Calculated properties

* In2AlAs3 (space group I-4m2): DFT-LDA calculated energy gap between occupied and unoccupied states 0.000 eV